Compound & Space group & System & Theory & Remark & Density of states within about 0.2 eV of the Fermi level [states/eV per atom] \\
\hline
Co$_{2}$LaY & Amm2 & (010)-oriented surface, 4.0 Å slab & optB86b-vdW & doubtful & 1.187 \\